Formula	Space group	System	Functional	Remark	Result
CaBiO3	R3, #146	Na at the Ca position (site 2 of 2), with 12.5% sodium	r2SCAN meta-GGA	-	total magnetization of the cell 1 Bohr magnetons; maximum atom-resolved spin moment 0.067 Bohr magnetons
BeZn3S2Se2	Cmm2, #35	neutral Be-site vacancy, 32-atom host supercell	HSEsol	doubtful	total magnetization of the cell 0.250 Bohr magnetons; maximum atom-resolved spin moment 0.033 Bohr magnetons
ZrPt2S2Se4	Cm	Sb substituting for S (next to 1 Pt and 2 Zr), 8.33% Sb	r²SCAN+D3(BJ)	-	total magnetization of the cell 1 Bohr magnetons; maximum atom-resolved spin moment 0.276 Bohr magnetons
Zn3Ga2Ge3N8	P-4, #81	neutral Ge-site vacancy (site 2 of 2), 32-atom host supercell	TM	doubtful: the moment doesn't fit the electron count, so bands are partly filled on this k-mesh	total magnetization of the cell 3.889 Bohr magnetons; maximum atom-resolved spin moment 0.487 Bohr magnetons
W2VReS8	Imm2	neutral Re-on-S antisite (site 4 of 4), 24-atom cell	r²SCAN+rVV10	-	total magnetization of the cell 3 Bohr magnetons; maximum atom-resolved spin moment 2.421 Bohr magnetons
ordered Ga0.5Al0.5Te0.375Se0.625	P3m1, #156	Sb at the Te position (site 1 of 3), 1/9 substitution	r²SCAN+D3(BJ)	doubtful: the moment doesn't fit the electron count, so bands are partly filled on this k-mesh	total magnetization of the cell 0.535 Bohr magnetons; maximum atom-resolved spin moment 0.076 Bohr magnetons
ordered W0.25Mo0.75	Fm-3m, #225	Fe at the Mo position (next to 4 Mo and 4 W), with 16.7% iron	DFT-LDA	doubtful: the moment doesn't fit the electron count, so bands are partly filled on this k-mesh	total magnetization of the cell 1.823 Bohr magnetons; maximum atom-resolved spin moment 1.824 Bohr magnetons
InGa6P7	R3m, #160	Pb at the Ga position (site 1 of 6), 1/18 substitution	DFT (PBEsol)	doubtful: it relaxed to a cell whose proportions differ from the given one's by over 8%	total magnetization of the cell 0.248 Bohr magnetons; maximum atom-resolved spin moment 0.028 Bohr magnetons
SiSSe	P-1, #2	Cl at the S position, 1/12 substitution	r²SCAN+D3(BJ)	-	total magnetization of the cell 1 Bohr magnetons; maximum atom-resolved spin moment 0.278 Bohr magnetons
Cs2VF6	Fm-3m, #225	Fe at the vanadium position, 1/4 substitution	r²SCAN+rVV10	-	total magnetization of the cell 7 Bohr magnetons; maximum atom-resolved spin moment 4.147 Bohr magnetons
Ge7Si3	I-4m2	neutral Si vacancy (site 1 of 2), 50-atom cell	r2SCAN meta-GGA	doubtful	total magnetization of the cell 0.250 Bohr magnetons; maximum atom-resolved spin moment 0.021 Bohr magnetons
chalcopyrite cadmium germanium diphosphide	-	Bi at the Ge position, 1/10 substitution	DFT-LDA	-	total magnetization of the cell 0.926 Bohr magnetons; maximum atom-resolved spin moment 0.066 Bohr magnetons
LaNiO6At	P312, #149	neutral native La interstitial, 27-atom host supercell	DFT (PBEsol)	-	total magnetization of the cell 3 Bohr magnetons; maximum atom-resolved spin moment 0.703 Bohr magnetons
MgZrRhIn	F-43m, #216	neutral Mg antisite on the Zr site, 32-atom host supercell	r2SCAN meta-GGA	doubtful: the moment doesn't fit the electron count, so bands are partly filled on this k-mesh	total magnetization of the cell 1.704 Bohr magnetons; maximum atom-resolved spin moment 0.104 Bohr magnetons
CaSnO3	R-3	Ag substituting for Sn, 1 in 6	TM	-	total magnetization of the cell 1 Bohr magnetons; maximum atom-resolved spin moment 0.263 Bohr magnetons
TiVO4	Pca21	Fe substituting for V, 1 in 8	HSE06 hybrid DFT	-	total magnetization of the cell 11 Bohr magnetons; maximum atom-resolved spin moment 4.138 Bohr magnetons
ordered ZnS0.8Te0.2	I-4, #82	neutral H interstitial, 30-atom host supercell	GAM	-	total magnetization of the cell 1 Bohr magnetons; maximum atom-resolved spin moment 0.229 Bohr magnetons
orthorhombic CuGeO3	Pmma	Ru substituting for Ge, 25% Ru	DFT-LDA	not the ground state; doubtful: it relaxed to a cell whose proportions differ from the given one's by over 8%	total magnetization of the cell 0.372 Bohr magnetons; maximum atom-resolved spin moment 0.164 Bohr magnetons
delta-lithium metaaluminate	-	Hg at the Al position, 1/10 substitution	mBJ	-	total magnetization of the cell 1 Bohr magnetons; maximum atom-resolved spin moment 0.247 Bohr magnetons
Mg4IrPtSn2	P-6m2, #187	Mn at the Ir position, 1/4 substitution	DFT (PBEsol)	doubtful	total magnetization of the cell 1.996 Bohr magnetons
wurtz-stannite Li2CdGeO4	-	Bi at the Ge position, 1/4 substitution	revTPSS	-	total magnetization of the cell 1 Bohr magnetons; maximum atom-resolved spin moment 0.180 Bohr magnetons
wolframite-type scandium orthotantalate	-	Se at the Ta position, 1/4 substitution	r²SCAN+D3(BJ)	-	total magnetization of the cell 1 Bohr magnetons; maximum atom-resolved spin moment 0.153 Bohr magnetons
MnAl	Pm-3m	Ta substituting for Al, 1 in 16	optB88-vdW	doubtful	total magnetization of the cell 28.69 Bohr magnetons
pyrochlore gadolinium titanate	-	Hf at the Ti position, 1/8 substitution	M06-SX	-	total magnetization of the cell 56 Bohr magnetons; maximum atom-resolved spin moment 6.888 Bohr magnetons
chalcopyrite copper aluminum sulfide	-	Bi at the S position, 1/16 substitution	mBEEF	-	total magnetization of the cell 0.995 Bohr magnetons; maximum atom-resolved spin moment 0.247 Bohr magnetons
NiWO4	P2/c	Cu substituting for Ni, 1 in 4	mTASK	-	total magnetization of the cell 6.999 Bohr magnetons; maximum atom-resolved spin moment 1.716 Bohr magnetons
RbSc5Te8	C2/m, #12	neutral Te-site vacancy (site 1 of 4), 28-atom host supercell	vdW-DF	doubtful: the moment doesn't fit the electron count, so bands are partly filled on this k-mesh	total magnetization of the cell 1.315 Bohr magnetons; maximum atom-resolved spin moment 0.364 Bohr magnetons
InGa2Al5N8	Pmm2	neutral N vacancy (site 2 of 6), 32-atom cell	DFT (PBEsol)	doubtful	total magnetization of the cell 0.162 Bohr magnetons; maximum atom-resolved spin moment 0.023 Bohr magnetons
P2S7	P-1, #2	Cl at the S position (site 3 of 7), 1/28 substitution	MGGAC	-	total magnetization of the cell 1 Bohr magnetons; maximum atom-resolved spin moment 0.426 Bohr magnetons
PdNi7	Fm-3m	Cd substituting for Pd, 1 in 4	DFT (PBEsol)	doubtful	total magnetization of the cell 17.12 Bohr magnetons
Mg3V2O8 (magnesium orthovanadate)	Cmce, #64	H at the O position (site 1 of 3), 1/16 substitution	MS-PBEl	-	total magnetization of the cell 1 Bohr magnetons; maximum atom-resolved spin moment 0.905 Bohr magnetons
Ba2LaTaO6	R-3, #148	Ca at the Ta position, 1/4 substitution	PBEsol+SOC	doubtful: the moment doesn't fit the electron count, so bands are partly filled on this k-mesh	total magnetization of the cell 2.872 Bohr magnetons; maximum atom-resolved spin moment 0.327 Bohr magnetons; maximum absolute local orbital moment 0.012 Bohr magnetons